Crystal; Space group; Theory; Theoretical band gap E_g [eV]
CaLaO2I; P21/m; hybrid DFT (HSE06); 5.04
B1 Mg2 O5 Ti1; Pbam; hybrid DFT (HSE06); 2.78